PET-OMat-S (machine-learned potential) gives Sr₂MnFeO₆ (Fm3̄m) a bulk modulus of 123 GPa.